Calculated properties

ZnGa4As4S [R3m]; DFT-r2SCAN; magnetic moment per atom 0.00 Bohr magnetons per atom
Na3Se4 [#5]; r²SCAN+rVV10; magnetic moment per atom 0.00 Bohr magnetons per atom
Zr3Ti2TaO [Fd-3m]; DFT-r2SCAN; magnetic moment per atom 0.00 Bohr magnetons per atom
Ir8ZnAl7 [#221]; DFT-r2SCAN; magnetic moment per atom 0.00 Bohr magnetons per atom